First-principles data

1. Si(NH2)2(OH)-NHSiH3 + HF reaction in water (Si–N bond breaking, silicon nitride cluster model), no further explicit waters, etchant at 1 mol/L, associative path: r2SCAN-D4/SMD//B3LYP-D4 (remark: this method missed its lab check; probably overstates the barrier, as another protonated group would leave first; ωB97M-V's Si-N barriers are far below those from measured etch rates) activation free energy at 25 °C (largest rise from the reactants or any earlier minimum) 103.5 kJ/mol, lg(k/s⁻¹) per bond from Eyring theory at 25 °C and c(etchant) = 1 mol/L -5.3
2. wet-etch step in which H3PO4 in water breaks the Ti-O bond of the TiO2 cluster model Ti(OH)3-OTi(OH)3, 2 additional explicit waters, etchant concentration 1 mol/L, via initial coordination of the entering group to the metal: r2SCAN-D4/SMD//B3LYP-D4 (remark: this method missed its lab check; B3LYP-D4 and ωB97M-V disagree, so the saddle may be misplaced; the metal has fewer neighbors than in many solids, so may react far more easily than its film; the metal may hold too few waters; ωB97M-V's barriers on metals are below measured ones; forms with a further bridge, which can be much lower, were left out) Gibbs energy of activation at 25 °C taken as the largest increase from the reactants or any preceding minimum on or off the reaction path 56.2 kJ/mol, lg(k/s⁻¹) per bond from Eyring theory at 25 °C and c(etchant) = 1 mol/L 2.9